Calculated properties

Compound; Space group; System; Method; Remark; Result
pristine Rh(111); -; "Br atom (bonded to 3 Rh of the surface; one of 3 alike) of reacted SiBr4 (split into BrSi (on Rh) and 3 × Br (on Rh)), surface coverage 1.01 nm⁻²"; RPBE ΔSCF on r2SCAN+rVV10 geometries; "its lab check passed, but had no case like this; other products may be lower"; core-level Br 3d5/2 binding energy (from the Fermi level, calibrated to one measured line) 69.13 eV
Ta; Im-3m; oxygen atoms inserted at random interstitial positions, 12.0 defects per 100 lattice sites; DFT (PBEsol); -; "root-mean-square displacement of the atoms from their lattice sites 0.20 Å; largest principal strain against the perfect crystal at equal volume (in any cell, uncertain by up to 2 points) 1.4 %; mean number of Ta neighbors of an interstitial 5.8"
amorphous In-Zn oxide (In:Zn = 1:5); -; O atom (bonded to 1 In and 3 Zn at 1.98 to 2.22 Å), defect-free, quenched sample 1; r2SCAN meta-GGA; "such values missed their lab check; a learned potential made the glass"; "quadrupole coupling C_Q of ¹⁷O 1.94 MHz; field-gradient asymmetry η 0.52"
CH₂N on Si-terminated HfSi(210) (b < c < a setting); -; -; rev-vdW-DF2; -; "net Bader charge on the adsorbate -1.53 e; work function change on adsorption (one adsorbate per 1.07 nm²) 0.02 eV; highest harmonic wavenumber of the adsorbate 3055 cm-1"